When the reaction Ru(dmpd)2* + O* → Ru(CH3C(CH2)CC(CH2)CH3)(dmpd)* + OH* on Ru(10-11) (dmpd: 2,4-dimethylpentadienyl) is calculated with r2SCAN+rVV10//rev-vdW-DF2 (remark: the same calculation in rev-vdW-DF2 missed its lab check), the Ea relative to separately adsorbed reactants is 0.91 eV.